Calculated properties

| Crystal | Symmetry | Method | Remark | Enthalpy of mixing ΔH_mix from the Pm3̄m end members Cu₄N and Mn₄N [meV per atom] |
|---|---|---|---|---|
| Cu₃MnN | Pm3̄m | MS1 | doubtful: it includes the strain energy of another functional's geometry | 166.1 |